Computed values

rhombohedral PZT 50/50 in #160 by DFT (PBE) (remark: doubtful: it includes the strain energy of another functional's geometry) -> energy relative to the I4mm structure -0.49 meV/atom